Computed values

Crystal  Symmetry  System  Functional  Result
monoclinic Ga2O3  -  O-site N (N_{O}), charge +2, spin 1/2, on the O site with 3 Ga at a mean 1.91 Å, about C1 symmetry, nucleus: Ga with 4 O at 1.79 to 1.96 Å, 2.8 Å from the atom with the most spin  HSE06  ⁶⁹Ga quadrupolar coupling constant CQ 46.0 MHz; EFG asymmetry (Vxx − Vyy)/Vzz 0.18; atomic spin population (Voronoi partitioning) 0.000 electrons; s-orbital spin population in the atom's PAW sphere -0.001 electrons; p-orbital spin population in the atom's PAW sphere -0.002 electrons; d-projected spin magnetization within the atom's PAW sphere 0.001 electrons
ZnGaInO4  P2/m  complex formed by antisite Ga on the Zn sublattice and an In vacancy (Ga_{Zn}–V_{In}), Ga and Zn ordered in rows, charge -1, spin 1/2, on the In site with 6 O at a mean 2.19 Å, about Cs symmetry, nucleus: Ga with 5 O at 1.87 to 2.17 Å, 3.7 Å from the atom with the most spin, mean of 2 alike  DD-PBE0 on HSE06 geometries  ⁶⁹Ga quadrupolar coupling constant CQ 9.76 MHz; atomic spin population (Voronoi partitioning) -0.001 electrons